Calculated properties

Hf$_{4}$N$_{5}$ (space group No. 87), neutral V$_\text{N}$ center (5-fold site), 36-atom supercell, N-rich conditions
functional: PBEsol
defect formation enthalpy ΔH$_{f}$: 3.61 eV

Sc$_{5}$Sn$_{2}$Sb (space group No. 140), neutral V$_\text{Sc}$ center (14-fold site), 32-site supercell, all Δμ = 0 relative to the elemental phases
functional: PBEsol
defect formation enthalpy ΔH$_{f}$: 1.73 eV

Sr$_{3}$Zn$_{11}$ (space group No. 12), neutral V$_\text{Zn}$ center (site 3 of 4), 28-atom supercell, Sr-rich conditions
functional: r2SCAN
defect formation enthalpy ΔH$_{f}$: 0.41 eV

HgZn$_{5}$Se$_{3}$Te$_{3}$ (space group No. 8), neutral V$_\text{Se}$ center (next to 2 Hg and 2 Zn), 36-site supercell, all Δμ = 0 relative to the elemental phases
functional: PBEsol
defect formation enthalpy ΔH$_{f}$: 1.84 eV

SrMg$_{5}$ (space group No. 191), neutral H$_\text{i}$ center, 72-atom supercell, Mg-rich conditions
functional: r2SCAN
defect formation enthalpy ΔH$_{f}$: -0.23 eV

Ir$_{3}$Al$_{4}$ (space group No. 166), neutral Al$_\text{Ir}$ center (11-fold site), 28-atom supercell, Al-rich conditions
functional: rev-vdW-DF2
remark: doubtful: it includes the strain energy of another functional's geometry
defect formation enthalpy ΔH$_{f}$: -0.86 eV

cadmium polonide (space group No. 216), neutral Po$_\text{Cd}$ center, 32-atom supercell, Cd-rich conditions
functional: MS1
remark: doubtful: it includes the strain energy of another functional's geometry
defect formation enthalpy ΔH$_{f}$: 2.96 eV

In$_{4}$Ga$_{2}$PAs$_{5}$ (space group No. 1), neutral V$_\text{In}$ center (site 2 of 4), 36-site supercell, all Δμ = 0 relative to the elemental phases
functional: GAM
remark: doubtful: it includes the strain energy of another functional's geometry
defect formation enthalpy ΔH$_{f}$: 2.70 eV